Simulation summary

HSEsol run on (010) monoclinic La2PdNiCu surface [P21/m, no. 11], film thickness 14.5 Å finished: density of states within about 0.2 eV of the Fermi level = 0.543 states/eV per atom
DFT-r2SCAN run on GdPd2In [Fm-3m], Y substituting for Gd, 1 in 8 finished: substitution energy = -0.27 eV
rVV10 run on Ga6Se5S [Cm], sheet, 1 layer finished: theoretical band gap = 1.68 eV
LAK run on tetragonal Zr5TaGe4 [P4/m, no. 83] (remark: doubtful: it includes the strain energy of another functional's geometry) finished: energy of formation = -0.76 eV/atom
PET-OMat-S (machine-learned potential) run on trigonal Cd3SSe2 [P3m1, no. 156], In incorporated on the Cd sublattice (In_Cd) (site 3 of 6), 1/18 substitution finished: substitution energy = 0.39 eV
DFT-HSE06 run on K2TiWN4 [I-4], neutral Ti vacancy, 40-atom cell, from the pure elements (remark: doubtful: it includes the strain energy of another functional's geometry) finished: defect formation energy = 12.52 eV
DFT-r2SCAN run on monoclinic HgZn4S3Te2 [Cm, no. 8] finished: energy of formation = -0.66 eV/atom
r2SCAN+rVV10 run on NiTa2F12 [P-1], sheet, 1 layer finished: energy of formation = -3.24 eV/atom
DFT-HSE06 run on MgYCuP2 [P3m1], (11-20) surface, 4.0 Å film finished: electron affinity = 2.64 eV
N12-SX run on α-cristobalite SiO2 [P41212], (001) surface, 7.0 Å film finished: ionization energy = 9.25 eV; vs observed: SiO2 (amorphous): ionisation energy 9.4 eV
r2SCAN+SOC run on tetragonal Ca2RhPt3Sn4 [P-4m2, no. 115], neutral Rh on the Pt site (Rh_Pt) (4-fold site), supercell size: 30 atoms finished: density of states within about 0.4 eV of the Fermi level = 0.411 states/eV per atom
r2SCAN+rVV10 run on cubic TiCr2 [Fd-3m, no. 227], Cu incorporated on the Ti sublattice (Cu_Ti), 1/8 substitution finished: density of states within about 0.4 eV of the Fermi level = 0.832 states/eV per atom
DFT-HSE06 run on (101) tetragonal Tl2SeBr6 surface [I4/m, no. 87], film thickness 17.7 Å finished: theoretical band gap = 2.74 eV
DFT (LDA) run on (001) orthorhombic AgZn4 surface [Immm, no. 71], film thickness 13.6 Å (remark: doubtful: it includes the strain energy of another functional's geometry) finished: surface energy = 1.45 J/m2
r2SCAN+D3(BJ)-ATM run on RbAu2PSe4 [I222] finished: energy of formation = -0.43 eV/atom
DFT-PBEsol run on orthorhombic Hf2CuSi4 [Cmcm, no. 63] finished: lattice constant a = 3.650 Å, lattice constant b = 32.11 Å, lattice constant c = 3.642 Å, density = 8.292 g/cm³, mean distance to the nearest neighbour = 2.531 Å, shortest distance between two atoms = 2.381 Å
MS0 run on (100) orthorhombic MgCdZn3Te5 surface [Imm2, no. 44], film thickness 6.6 Å finished: ionization energy = 5.35 eV
DFT-HSE06 run on RbNbCl6 [R-3], (11-20) surface, 9.4 Å film finished: mean distance to the nearest neighbour = 2.475 Å, distance between the film's outermost nuclei = 8.770 Å, shortest distance between two atoms = 2.315 Å
DFT-PBEsol run on monoclinic Nb5Au [P2/m, no. 10] finished: theoretical band gap = 0.00 eV
DFT-PBEsol run on rhombohedral IGZO [R3m, no. 160] finished: theoretical widest gap near the Fermi level = 1.204 eV, theoretical gap between filled and empty levels = 1.204 eV; vs observed: InGaZnO4 (R-3m): band gap 3.5 eV (single crystal)
DFT-r2SCAN run on Y2ScRh3, thin (010)-oriented layer, approximately 14 Å thick, {110} in cubic notation (remark: doubtful) finished: density of states within about 0.2 eV of the Fermi level = 0.556 states/eV per atom
DFT-PBEsol run on Sr6IrRh [Amm2], neutral Sr vacancy (site 2 of 4), 24-atom cell finished: density of states within about 0.4 eV of the Fermi level = 0.600 states/eV per atom
vdW-DF-cx run on monoclinic WTlOBr4 [C2/m, no. 12], neutral vacant Br site (Va_Br) (site 2 of 2), supercell size: 28 atoms finished: density of states within about 0.4 eV of the Fermi level = 0.594 states/eV per atom
rVV10 run on 1T-titanium disulfide, Ir incorporated on the Ti sublattice (Ir_Ti), 1/9 substitution finished: density of states within about 0.4 eV of the Fermi level = 0.285 states/eV per atom